First-principles data

Compound	Symmetry	Case	Functional	Remark	Result
hydroxylated monoclinic ZrO2 (-111) facet with 4.5 μ-OH groups per nm²	-	N atom (bonded to 2 C and Si, and to Zr of the surface) of intact adsorbed SiH2(NEt2)2, θ = 0.75 nm⁻²	r²SCAN on r²SCAN+rVV10 geometries	a bond of the surface opens	Bader charge of N (ground state) -1.51 e; Bader charge of N (with the core hole, counting its charge) -1.31 e; adsorbate's gain of Bader electrons with the core hole (which overstates the charge transfer) 0.20
pristine am-InGaZnO4 surface	-	N atom (in C2H6N; bonded to 2 C, and to Ga and In of the surface) of the adsorbed product of the step Hf(NMe2)3* → Hf(NMe2)2* + NMe2* (earlier: Hf(NMe2)4 dissociates at its bond to NMe2), θ = 0.86 nm⁻²	r²SCAN on r²SCAN+rVV10 geometries	one small patch, and a learned potential made the glass; the product may have lower forms	Bader charge of N (ground state) -1.27 e; Bader charge of N (with the core hole, counting its charge) -1.19 e; adsorbate's gain of Bader electrons with the core hole (which overstates the charge transfer) 0.33
Ti2AlC	P63/mmc	N trapped at a vacancy of Al, N next to 2 Al and 2 Ti	r2SCAN meta-GGA	-	Bader charge of N -2.04 e; Bader volume of N 17.8 Å³
fluorine-terminated m-HfO2(001) with a bridging F density of 7.6 nm⁻²	-	N atom (bonded to 2 H and C, and to Hf of the surface; donating an H bond to O) of intact adsorbed aniline, θ = 0.95 nm⁻²	r²SCAN on r²SCAN+rVV10 geometries	one of several forms of this termination; the surface is metastable, as it has a lower form	Bader charge of N (ground state) -1.31 e; Bader charge of N (with the core hole, counting its charge) -1.28 e; adsorbate's gain of Bader electrons with the core hole (which overstates the charge transfer) 0.15
pristine TiN (100) facet	-	N atom (in C3H10NSi; bonded to H and Si, and to Ti of the surface) of the adsorbed product of the step SiMe3(NHSiMe3) → SiMe3* + NHSiMe3*, θ = 0.86 nm⁻²	r²SCAN on r²SCAN+rVV10 geometries	the program warned about the relaxation's electronic state; the product may have lower forms	Bader charge of N (ground state) -1.73 e
Ru(0001), with a full layer of H in fcc hollows	-	N atom (in a molecule with no bond to the surface; bonded to 2 H and C) of intact adsorbed aniline, coverage 0.99 per nm²	r²SCAN on r²SCAN+rVV10 geometries	-	Bader charge of N (ground state) -1.30 e; Bader charge of N (with the core hole, counting its charge) -1.33 e; adsorbate's gain of Bader electrons with the core hole (which overstates the charge transfer) 0.29
adsorbate-free Ir (111) facet	-	N atom (in C4H12N2Si; bonded to 2 C and Si, and to Ir of the surface) of reacted SiH2(NMe2)2 (split into C4H12N2Si (on Ir) and 2 × H (on Ir)), θ = 0.98 nm⁻²	r²SCAN on r²SCAN+rVV10 geometries	other products may be lower	Bader charge of N (ground state) -1.39 e; Bader charge of N (with the core hole, counting its charge) -1.28 e; adsorbate's gain of Bader electrons with the core hole (which overstates the charge transfer) 0.71
wurtzite gallium nitride	P6_3mc	substitutional Sr on the Ga site, charge state -1	r2SCAN meta-GGA	-	Bader charge of N (mean over 3 atoms 2.3 Å from the defect's centre) -1.67 e; Bader charge of N (one atom 2.4 Å from the defect's centre) -1.68 e; Bader charge of N (one atom 3.1 Å from the defect's centre) -1.62 e; Bader charge of Ga (mean over 3 atoms 3.2 Å from the defect's centre) 1.60 e; Bader charge of Ga (mean over 7 atoms 3.3 Å from the defect's centre) 1.60 e
anatase TiO2(001) hydroxylated to 4.7 terminal OH groups/nm²	-	N atom (in H3N2; bonded to H and N, and to Ti of the surface; accepting an H bond from O) of the adsorbed product of the step OH* + N2H4 → NHNH2* + H2O, θ = 0.78 nm⁻²	r²SCAN on r²SCAN+rVV10 geometries	the real surface's full reconstruction is left out; the product may have lower forms	Bader charge of N (ground state) -0.82 e; Bader charge of N (with the core hole, counting its charge) -0.87 e; adsorbate's gain of Bader electrons with the core hole (which overstates the charge transfer) 0.44
adsorbate-free Mo (110) facet	-	N atom (bonded to 2 C and Si) of intact adsorbed SiH2(NMe2)2, θ = 0.89 nm⁻²	r²SCAN on r²SCAN+rVV10 geometries	-	Bader charge of N (ground state) -1.56 e; Bader charge of N (with the core hole, counting its charge) -1.33 e; adsorbate's gain of Bader electrons with the core hole (which overstates the charge transfer) 0.58
H-covered Si(100)-p(2×1) with all dimers doubly occupied (one H per dimer Si)	-	N atom (in a molecule with no bond to the surface; bonded to 2 C and Ta; N-C 1.44 to 1.45 Å, N-Ta 2.04 Å; one of 4 alike) of intact adsorbed Ta(NMe2)5, θ = 0.85 nm⁻²	r²SCAN on r²SCAN+rVV10 geometries	-	Bader charge of N (ground state) -1.26 e; Bader charge of N (with the core hole, counting its charge) -1.20 e; adsorbate's gain of Bader electrons with the core hole (which overstates the charge transfer) 0.09; range of the initial-state N 1s shifts over the like atoms (highest less lowest) 0.10 eV
wurtzite aluminum nitride	-	pair made of substitutional Ca on the Al site and a vacancy on the N sublattice, charge state 0	r2SCAN meta-GGA	the vacancy's electrons may be shared out unevenly	Bader charge of N (mean over 2 atoms 3.6 Å from the defect's centre) -2.40 e
La2O3(0001) (hexagonal, hydroxylated, 10.0 OH/nm²)	-	N atom (in C9H24HfN3; bonded to 2 C and Hf; accepting an H bond from O; one of 3 alike) of the adsorbed product of the step O-H* + Hf(NEtMe)4 → O-Hf(NEtMe)3* + HNEtMe, θ = 0.83 nm⁻²	r²SCAN on r²SCAN+rVV10 geometries	one of several forms of this termination; the surface is metastable, as it has a lower form; the product may have lower forms; a little less sure, as it converged slowly	Bader charge of N (with the core hole, counting its charge) -1.21 e; adsorbate's gain of Bader electrons with the core hole (which overstates the charge transfer) 0.17
pristine GaAs (110) facet	-	N atom (bonded to 2 C, and to Ga of the surface) of intact adsorbed Sn(NMe2)4, θ = 0.74 nm⁻²	r²SCAN on r²SCAN+rVV10 geometries	partly dissociated, with a bond stretched by over 18%	Bader charge of N (ground state) -1.22 e; Bader charge of N (with the core hole, counting its charge) -1.19 e; adsorbate's gain of Bader electrons with the core hole (which overstates the charge transfer) 0.38
Ge(100)-(2×1), with one H on each dimer atom	-	N atom (in C8H24N4Ta; bonded to 2 C and Ta; N-C 1.45 Å, N-Ta 1.95 Å) of the adsorbed product of the step Ge-H* + Ta(NMe2)5 → Ge-Ta(NMe2)4* + HNMe2, coverage 0.78 per nm²	r²SCAN on r²SCAN+rVV10 geometries	the product may have lower forms	Bader charge of N (ground state) -1.25 e
W(110), with half a layer of O in threefold hollows (2×1)	-	N atom (in C6H18N3Ti; bonded to 2 C and Ti; one of 2 alike) of the adsorbed product of the step Ti(NMe2)4 → Ti(NMe2)3* + NMe2*, coverage 0.88 per nm²	r²SCAN on r²SCAN+rVV10 geometries	the product may have lower forms	Bader charge of N (ground state) -1.23 e; Bader charge of N (with the core hole, counting its charge) -1.18 e; adsorbate's gain of Bader electrons with the core hole (which overstates the charge transfer) 0.61
β-Si3N4(0001) surface with 6.0 NH2 and 6.0 NH groups per nm²	-	N atom (in C4H13N2Si; bonded to 2 C and Si) of the adsorbed product of the step N-SiH2(NEt2)* + NH2 → N-SiH(NH2)(NEt2)* + H (earlier: SiH2(NEt2)2 binds at N-H and loses NEt2 as HNEt2), θ = 0.67 nm⁻²	r²SCAN on r²SCAN+rVV10 geometries	the product may have lower forms	Bader charge of N (ground state) -1.55 e; Bader charge of N (with the core hole, counting its charge) -1.34 e; adsorbate's gain of Bader electrons with the core hole (which overstates the charge transfer) 0.11
bare (111) slab of bixbyite-phase In2O3	-	N atom (bonded to 2 C and Hf, and to In of the surface; one of 2 alike) of intact adsorbed Hf(NEtMe)4, θ = 0.56 nm⁻²	r²SCAN on r²SCAN+rVV10 geometries	-	Bader charge of N (ground state) -1.26 e; Bader charge of N (with the core hole, counting its charge) -1.20 e; adsorbate's gain of Bader electrons with the core hole (which overstates the charge transfer) 0.24; range of the initial-state N 1s shifts over the like atoms (highest less lowest) 0.13 eV
(101) surface of α-cristobalite SiO2 with NH2 at a coverage of 4.9 nm⁻²	-	surface N atom (bonded to 2 H and Si, and to Hf of the adsorbate; level with the adsorbate-free surface's top heavy atom) beside intact adsorbed HfCl4, θ = 0.61 nm⁻²	r²SCAN on r²SCAN+rVV10 geometries	one of several forms of this termination; the surface is metastable, as it has a lower form	Bader charge of N (ground state) -1.67 e; Bader charge of N (with the core hole, counting its charge) -1.50 e
bare β-Ga2O3(010)	-	N atom (bonded to 2 C, and to Ga of the surface) of intact adsorbed pyridine, coverage 0.73 per nm²	r²SCAN on r²SCAN+rVV10 geometries	the surface is metastable, as it has a lower form; less sure, as electrons probably drifted into a level that the hole pulls down	Bader charge of N (with the core hole, counting its charge) -1.23 e; adsorbate's gain of Bader electrons with the core hole (which overstates the charge transfer) 0.28
excess nitrogen atom in a-Ru72B28	-	single-cell result, most stable binding site, local environment Ru 1.95, 1.97, 1.98, 1.98, 2.49 Å	r2SCAN meta-GGA	a learned potential made the glass	Bader charge of N -0.96 e; rough partial volume of N 6.3 Å³; largest displacement of a host atom (one of B) 0.69 Å
amorphous Al2O3 between TiN(001) electrodes with 5.2 more O per nm²	-	N atom (bonded to 6 Ti at 2.10 to 2.17 Å; 3.0 Å from the defect's centre; 2.1 Å into the electrode from the electrode's outer plane) at O on N's site (4.3 Å into the electrode from the electrode's outer plane) in a stack	r2SCAN meta-GGA	one small model of the interface; the stack has a lower, rebuilt form	Bader charge of N (ground state) -1.82 e
adsorbate-free Rh (111) facet	-	N atom (in CH3N; bonded to C, and to 3 Rh of the surface) of the adsorbed product of the step NMe2* → NMe* + CH3* (earlier: NMe2 is adsorbed alone), θ = 1.01 nm⁻²	r²SCAN on r²SCAN+rVV10 geometries	the product may have lower forms	Bader charge of N (ground state) -0.90 e; Bader charge of N (with the core hole, counting its charge) -1.01 e; adsorbate's gain of Bader electrons with the core hole (which overstates the charge transfer) 1.00
adsorbate-free Pd (111) facet	-	N atom (bonded to 2 C and Hf; one of 2 alike) of intact adsorbed Hf(NMe2)4, θ = 0.95 nm⁻²	r²SCAN on r²SCAN+rVV10 geometries	-	Bader charge of N (ground state) -1.28 e; Bader charge of N (with the core hole, counting its charge) -1.19 e; adsorbate's gain of Bader electrons with the core hole (which overstates the charge transfer) 0.63